PET-OMAD-S (machine-learned potential) run on AgInSe2 in R-3m finished: lowest ω_opt(Γ) (< 0 if imaginary) = 64.30 cm⁻¹
WC run on Cs2PtF4Cl2 in I4/mmm, uniaxially strained by +1% along [001] finished: elastic strain energy = 0.136 meV per atom, uniaxial stress (tension positive) = 0.195 GPa
AFQMC run on zinc blende AlSb finished: bulk elastic modulus = 62 GPa; vs observed: bulk modulus 59 GPa (zincblende)
PET-OMAD-S (machine-learned potential) run on CaSiPAs in I212121 (remark: without LO-TO splitting) finished: top zone-centre optical mode = 494 cm⁻¹
HSE06 run on Sr2CuO3 in Immm finished: lowest ω_opt(Γ) (< 0 if imaginary) = 116.9 cm⁻¹
r2SCAN+D3(BJ) run on CdZn2Te3 in P31m finished: average electron effective mass = 0.12 m_e
PET-OMat-S (machine-learned potential) run on Al3PAs2 in Imm2, +3% biaxial strain in the (001) plane, other dimensions held finished: elastic strain energy = 19.47 meV per atom, average of the two in-plane principal stresses (tension taken as positive) = 4.319 GPa
r2SCAN+SOC run on Hf2AlSi2 in C2/m finished: volume per atom = 17 Å³ per atom
SCAN run on Lu2Zr2S7 in Fd-3m (remark: doubtful: it includes the strain energy of another functional's geometry) finished: enthalpy of formation = -1.8 eV atom⁻¹
r2SCAN+D3(BJ) run on rhombohedral Sb2Te3 in R-3m, +2.4% shear strain between [1-100] and [11-20] finished: calculated direct band gap = 0.210 eV
HISS run on Ca3Zn in Pm-3m (remark: doubtful) finished: mean magnitude of the group velocity on the Fermi surface = 4.915 10⁵ m/s
MACE-MPA-0 (machine-learned potential) run on TiRuAl in Cmcm finished: shear modulus (VRH average) = 56.40 GPa, modulus of elasticity (Hill average) = 150.1 GPa, Poisson's ratio (Voigt–Reuss–Hill average) = 0.331, polycrystalline longitudinal sound velocity = 5.910 km/s, transverse sound velocity v_t of the polycrystalline aggregate = 2.972 km/s, Debye temperature Θ_D from the average sound velocity = 400.2 K
LDA run on RuCuAl4 in R-3m finished: electronic density of states near the Fermi level (within about 0.2 eV) = 0.369 states/eV per atom
SCAN run on Ge3Si2 in Imm2 finished: enthalpy of formation = 0.0 eV atom⁻¹
PBEsol run on SrCaPb2TeSeS2 in Pm finished: mean clamped-ion dielectric constant = 8.758, n_avg (long-wavelength limit, mean over directions) = 2.959
GFN1-xTB (tight binding) run on zinc-blende BeSe in F-43m, +1.5% biaxial strain in the (001) plane finished: elastic strain energy = 3.910 meV per atom, average of the two in-plane principal stresses (tension taken as positive) = 2.401 GPa
PBEsol run on Ga3AlSb2P2 in Cmm2 finished: shear modulus (VRH average) = 38.20 GPa, modulus of elasticity (Hill average) = 95.93 GPa, Poisson's ratio (Voigt–Reuss–Hill average) = 0.256, Vickers hardness predicted by an empirical model = 5.768 GPa, polycrystalline longitudinal sound velocity = 5.001 km/s
PBEsol run on Hf4AuC2P in P-6m2 finished: bulk elastic modulus = 183 GPa
PBEsol run on NaLiAg2HfS4 in P-42m finished: calculated direct band gap = 2.410 eV
HSE06 run on K3ScCl6 in R-3, +0.8% uniaxial strain along [0001] (remark: without LO-TO splitting) finished: top zone-centre optical mode = 281 cm⁻¹
r²SCAN run on Ca3Cd2Sb4 in C2/m finished: lowest ω_opt(Γ) (< 0 if imaginary) = 43.86 cm⁻¹
PBEsol run on ordered Cd0.5Hg0.5S in P-4m2, at 8 gigapascals finished: calculated direct band gap = 0.313 eV
PBEsol run on In2Ga2SbAs3 in P3m1 finished: enthalpy of formation = -0.2 eV atom⁻¹
PET-MAD-S 1.6+D3(BJ) (machine-learned potential) run on BiSbS2F2 in Pmn21 finished: volume per atom = 19 Å³ per atom
r²SCAN run on Zr4W4Al3Ga in Amm2, lattice fixed to that of Zr4Nb4Al3Ga (remark: without LO-TO splitting) finished: top zone-centre optical mode = 342 cm⁻¹
HSE06 run on CaZnAl in Imma (remark: doubtful: it includes the strain energy of another functional's geometry) finished: enthalpy of formation = -0.3 eV atom⁻¹
HSE06 run on Cd2Hg2SeTe3 in Pmm2 finished: enthalpy of formation = -0.5 eV atom⁻¹
PBEsol run on BaMgTiSe4 in P4/nbm (remark: without LO-TO splitting) finished: top zone-centre optical mode = 374 cm⁻¹
HSEsol run on Ti3Sn in Pm-3m finished: lowest ω_opt(Γ) (< 0 if imaginary) = 133.6 cm⁻¹
r²SCAN run on Nb3C2 in R3m finished: enthalpy of formation = -0.6 eV atom⁻¹
PBEsol run on Cu2ZrBi2 in P-3m1 finished: volume per atom = 23 Å³ per atom
PBEsol run on Ba2CrO4 in I4/mmm finished: bulk elastic modulus = 115 GPa